Simulation summary

ScPd2AgGa2 [P-3m1]; DFT-PBEsol; formation energy per atom -0.64 eV/atom